DFT results

## Ca2Si3C (space group R32), -2.4% uniaxial strain along [1-100]
DFT (PBE) results
density of states within about 0.4 eV of the Fermi level: 0.289 states/eV per atom
energy relative to the unstrained cell: 2.783 meV/atom
uniaxial stress, positive in tension: -2.066 GPa

## Bi2Te (space group #164)
r²SCAN+D4 results
remark: doubtful
density of states within about 0.4 eV of the Fermi level: 0.478 states/eV per atom

## In6Al2N7As (space group Cm), +3.38% shear strain between [001] and [010]
PBE+D4 results
density of states within about 0.4 eV of the Fermi level: 0.059 states/eV per atom

## TaReS2Te2 (space group #44), (010) plane strained biaxially by +3%, remaining dimensions unchanged
DFT (r2SCAN) results
density of states within about 0.4 eV of the Fermi level: 0.479 states/eV per atom
energy relative to the unstrained cell: 18.76 meV/atom
mean in-plane stress, positive in tension: 4.036 GPa

## Ta3VS10 (space group #8)
DFT (PBE) results
density of states within about 0.4 eV of the Fermi level: 0.413 states/eV per atom

## NiAs-type VP (space group #194)
DFT (PBEsol) results
density of states within about 0.4 eV of the Fermi level: 0.606 states/eV per atom

## Ti2NbN3 (space group #12), -1% equibiaxial strain in (001)
DFT (PBEsol) results
density of states within about 0.4 eV of the Fermi level: 0.431 states/eV per atom
energy relative to the unstrained cell: 3.239 meV/atom
mean in-plane stress, positive in tension: -5.252 GPa

## RuPtAgAl (space group #215)
DFT (r2SCAN) results
density of states within about 0.4 eV of the Fermi level: 0.631 states/eV per atom
spin polarisation near the Fermi level: -30.64 %

## NbTiSi4 (space group #12)
DFT (LDA) results
density of states within about 0.4 eV of the Fermi level: 0.392 states/eV per atom

## ordered W0.25Mo0.75S2 (space group #6)
r²SCAN+D3(BJ) results
density of states within about 0.4 eV of the Fermi level: 0.284 states/eV per atom

## WTi2ReS8 (space group #187), -0.8% equibiaxial strain in (0001)
PBE+D3(BJ) results
remark: doubtful: the average over energy may be far from the value at the Fermi level itself, and can even change the other way
density of states within about 0.4 eV of the Fermi level: 0.374 states/eV per atom
spin polarisation near the Fermi level: 11.99 %

## RuRhAl2 (space group #10), ordered P2/m structure
DFT (PBE) results
density of states within about 0.4 eV of the Fermi level: 0.379 states/eV per atom
energy relative to the Pm order: 2.768 meV/atom